Simulation summary

Crystal	Symmetry	Functional	Theoretical energy gap [eV]
Au4Sn	I4/m	HSE06	0.00